At the r²SCAN+U level, IrNiSr3O6 [#167] shows a strontium electric field gradient (Vzz) of 3.93 ×10²¹ V/m², a quadrupole asymmetry parameter for strontium of 0.57, a magnitude of the Sr quadrupole coupling constant of 29.0 MHz, a position of the highest-frequency peak in the strontium NQR spectrum of 4.69 MHz, a nickel electric field gradient (Vzz) of 6.27 ×10²¹ V/m² and a quadrupole asymmetry parameter for nickel of 0.55.
According to r2SCAN, V2MnGa [Immm] has a vanadium electric field gradient (Vzz) of -1.51 ×10²¹ V/m², a quadrupole asymmetry parameter for vanadium of 0.57, a magnitude of the V quadrupole coupling constant of 1.90 MHz, a position of the highest-frequency peak in the vanadium NQR spectrum of 0.393 MHz, a manganese electric field gradient (Vzz) of -5.35 ×10²¹ V/m² and a quadrupole asymmetry parameter for manganese of 0.13.
According to r2SCAN, Y15LaO24 [#5] has a lanthanum electric field gradient (Vzz) of -15.4 ×10²¹ V/m², a quadrupole asymmetry parameter for lanthanum of 0.60, a magnitude of the La quadrupole coupling constant of 76.6 MHz and a position of the highest-frequency peak in the lanthanum NQR spectrum of 15.8 MHz.
At the r2SCAN level, TiInSe2 [#160] shows an indium electric field gradient (Vzz) of 11.0 ×10²¹ V/m², a quadrupole asymmetry parameter for indium of 0.00, a magnitude of the In quadrupole coupling constant of 205 MHz, a position of the highest-frequency peak in the indium NQR spectrum of 34.2 MHz, a titanium electric field gradient (Vzz) of -2.00 ×10²¹ V/m² and a quadrupole asymmetry parameter for titanium of 0.00.
At the r2SCAN level, RuBi12O20 [#197] shows a bismuth electric field gradient (Vzz) of -61.0 ×10²¹ V/m², a quadrupole asymmetry parameter for bismuth of 0.26, a magnitude of the Bi quadrupole coupling constant of 622 MHz, a position of the highest-frequency peak in the bismuth NQR spectrum of 103 MHz and a ruthenium electric field gradient (Vzz) of 0.00 ×10²¹ V/m².
At the r2SCAN level, InCoZr [#189] shows a zirconium electric field gradient (Vzz) of 3.06 ×10²¹ V/m², a quadrupole asymmetry parameter for zirconium of 0.59, a magnitude of the Zr quadrupole coupling constant of 13.0 MHz, a position of the highest-frequency peak in the zirconium NQR spectrum of 3.69 MHz, an indium electric field gradient (Vzz) of 6.58 ×10²¹ V/m² and a quadrupole asymmetry parameter for indium of 0.27.
At the r2SCAN level, AgLiK2F6 [#225] shows a potassium electric field gradient (Vzz) of 0.00 ×10²¹ V/m², a lithium electric field gradient (Vzz) of 0.00 ×10²¹ V/m², a silver electric field gradient (Vzz) of 0.022 ×10²¹ V/m², a quadrupole asymmetry parameter for silver of 0.00, a fluorine electric field gradient (Vzz) of 13.9 ×10²¹ V/m² and a quadrupole asymmetry parameter for fluorine of 0.00.
At the r2SCAN level, LaLiGe2 [#62] shows a lithium electric field gradient (Vzz) of -0.03 ×10²¹ V/m², a lanthanum electric field gradient (Vzz) of 9.56 ×10²¹ V/m², a quadrupole asymmetry parameter for lanthanum of 0.76, a magnitude of the La quadrupole coupling constant of 47.6 MHz and a position of the highest-frequency peak in the lanthanum NQR spectrum of 9.57 MHz.
At the r²SCAN+rVV10 level, C16H14N6O [P-1] shows an oxygen electric field gradient (Vzz) of 14.6 ×10²¹ V/m², a quadrupole asymmetry parameter for oxygen of 0.60, a magnitude of the O quadrupole coupling constant of 9.02 MHz and a position of the highest-frequency peak in the oxygen NQR spectrum of 2.55 MHz.
According to r2SCAN, Ba2O3H2 [#12] has a barium electric field gradient (Vzz) of 11.2 ×10²¹ V/m², a quadrupole asymmetry parameter for barium of 0.53, a magnitude of the Ba quadrupole coupling constant of 63.8 MHz, a position of the highest-frequency peak in the barium NQR spectrum of 33.4 MHz, a hydrogen electric field gradient (Vzz) of 2.89 ×10²¹ V/m² and a quadrupole asymmetry parameter for hydrogen of 0.03.
According to r2SCAN, Ca2RhPt3Ga4 [P-4m2] has a calcium electric field gradient (Vzz) of 0.80 ×10²¹ V/m², a quadrupole asymmetry parameter for calcium of 0.09, a magnitude of the Ca quadrupole coupling constant of 0.787 MHz, a position of the highest-frequency peak in the calcium NQR spectrum of 0.168 MHz, a rhodium electric field gradient (Vzz) of 5.18 ×10²¹ V/m² and a quadrupole asymmetry parameter for rhodium of 0.00.
According to r²SCAN+rVV10, RaSr3Br8 [I4/mmm] has a radium electric field gradient (Vzz) of 0.013 ×10²¹ V/m², a quadrupole asymmetry parameter for radium of 0.00, a bromine electric field gradient (Vzz) of -3.11 ×10²¹ V/m², a quadrupole asymmetry parameter for bromine of 0.17, a magnitude of the Br quadrupole coupling constant of 23.2 MHz and a position of the highest-frequency peak in the bromine NQR spectrum of 11.7 MHz.
According to r2SCAN, Ca2Ag6Al3 [R-3c] has an aluminum electric field gradient (Vzz) of -1.35 ×10²¹ V/m², a quadrupole asymmetry parameter for aluminum of 0.49, a magnitude of the Al quadrupole coupling constant of 4.79 MHz and a position of the highest-frequency peak in the aluminum NQR spectrum of 1.38 MHz.
According to r2SCAN, AlIrNiNb [#119] has a niobium electric field gradient (Vzz) of 3.26 ×10²¹ V/m², a quadrupole asymmetry parameter for niobium of 0.00, a magnitude of the Nb quadrupole coupling constant of 25.2 MHz, a position of the highest-frequency peak in the niobium NQR spectrum of 4.20 MHz, a nickel electric field gradient (Vzz) of -7.01 ×10²¹ V/m² and a quadrupole asymmetry parameter for nickel of 0.00.
At the r2SCAN level, BaCaAgAu [Amm2] shows a barium electric field gradient (Vzz) of -1.43 ×10²¹ V/m², a quadrupole asymmetry parameter for barium of 0.67, a magnitude of the Ba quadrupole coupling constant of 8.17 MHz, a position of the highest-frequency peak in the barium NQR spectrum of 4.38 MHz, a calcium electric field gradient (Vzz) of 1.39 ×10²¹ V/m² and a quadrupole asymmetry parameter for calcium of 0.01.
At the r2SCAN level, Sr2Pd4GeP3 [P-4m2] shows a strontium electric field gradient (Vzz) of 1.47 ×10²¹ V/m², a quadrupole asymmetry parameter for strontium of 1, a magnitude of the Sr quadrupole coupling constant of 10.8 MHz, a position of the highest-frequency peak in the strontium NQR spectrum of 1.65 MHz, a germanium electric field gradient (Vzz) of -13.6 ×10²¹ V/m² and a quadrupole asymmetry parameter for germanium of 0.00.